Calculated properties

Calculations on Sr4BiNTe in I4mm (temperature: 600, carriers: holes, doping: 19) with strained cells' stresses (r2SCAN+rVV10) yield a longitudinal elastic modulus (AMSET input) of 75 GPa. Calculations on HgLi2SiTe4 in I-42m, tetragonal with strained cells' stresses (r2SCAN) yield a longitudinal elastic modulus (AMSET input) of 46 GPa. Calculations on stannite HgCu2GeS4 with strained cells' stresses (r2SCAN) yield a longitudinal elastic modulus (AMSET input) of 115 GPa. With strained cells' stresses (r2SCAN), we obtain for Zn3Sn2O7 in Cmc21 a longitudinal elastic modulus (AMSET input) of 290 GPa. Calculations on SnMgCu2Te4 in I-42m, tetragonal (temperature: 600, carriers: holes, doping: 19) with strained cells' stresses (r2SCAN+rVV10) yield a longitudinal elastic modulus (AMSET input) of 76 GPa. With strained cells' stresses (r2SCAN+rVV10), we obtain for Mg3Te2Se in Cmc21, orthorhombic (temperature: 600, bands: hse06, carriers: holes, doping: 19) a longitudinal elastic modulus (AMSET input) of 61 GPa. With strained cells' stresses (r2SCAN+rVV10), we obtain for In2TeSe4 in C2/m, monoclinic (temperature: 300, bands: hse06, carriers: electrons, doping: 19) a longitudinal elastic modulus (AMSET input) of 39 GPa. Calculations on YZrO3 in C2 with strained cells' stresses (r2SCAN) yield a longitudinal elastic modulus (AMSET input) of 276 GPa. Calculations on ScCuBa2O4 in P4/mmm, tetragonal with strained cells' stresses (r2SCAN+U) yield a longitudinal elastic modulus (AMSET input) of 147 GPa. Calculations on C in Immm with strained cells' stresses (r2SCAN+rVV10) yield a longitudinal elastic modulus (AMSET input) of 95 GPa. Calculations on CuNaSe2 in Pnnm, orthorhombic (temperature: 600, bands: hse06, carriers: holes, doping: 19) with strained cells' stresses (r2SCAN+rVV10) yield a longitudinal elastic modulus (AMSET input) of 55 GPa. With strained cells' stresses (r2SCAN), we obtain for RuTeSe in P213 a longitudinal elastic modulus (AMSET input) of 251 GPa. With strained cells' stresses (r2SCAN+rVV10), we obtain for defect chalcopyrite In2ZnTe4 a longitudinal elastic modulus (AMSET input) of 55 GPa. With strained cells' stresses (r2SCAN), we obtain for In4Sb2Se9 in P-3c1, trigonal a longitudinal elastic modulus (AMSET input) of 88 GPa. Calculations on Ni3Hf3Sb4 in I-43d, cubic with strained cells' stresses (r2SCAN) yield a longitudinal elastic modulus (AMSET input) of 229 GPa. With strained cells' stresses (r2SCAN), we obtain for MgNa2SiO4 in Pc, monoclinic a longitudinal elastic modulus (AMSET input) of 133 GPa. With strained cells' stresses (r2SCAN), we obtain for ZrCuSiAs-type ZnLaAsO a longitudinal elastic modulus (AMSET input) of 132 GPa. Calculations on MgZnSeS in P3m1 with strained cells' stresses (r2SCAN+rVV10) yield a longitudinal elastic modulus (AMSET input) of 94 GPa. With strained cells' stresses (r2SCAN), we obtain for ZnSb2O6 in P42/mnm, tetragonal a longitudinal elastic modulus (AMSET input) of 325 GPa. With strained cells' stresses (r2SCAN+rVV10), we obtain for Be2CdSe3 in Fdd2, orthorhombic a longitudinal elastic modulus (AMSET input) of 116 GPa. Calculations on MgCdTeS in P3m1 with strained cells' stresses (r2SCAN+rVV10) yield a longitudinal elastic modulus (AMSET input) of 68 GPa. Calculations on SnPbCa2Te4 in R-3m, rhombohedral (temperature: 900, bands: hse06, carriers: holes, doping: 19) with strained cells' stresses (r2SCAN+rVV10) yield a longitudinal elastic modulus (AMSET input) of 78 GPa. With strained cells' stresses (r2SCAN+rVV10), we obtain for AlZnSbTe in Pmn21, orthorhombic (temperature: 600, bands: hse06, carriers: holes, doping: 19) a longitudinal elastic modulus (AMSET input) of 91 GPa. With strained cells' stresses (r2SCAN+rVV10), we obtain for zinc-blende CdTe in F-43m, cubic (temperature: 600, bands: hse06, carriers: electrons, doping: 19) a longitudinal elastic modulus (AMSET input) of 61 GPa.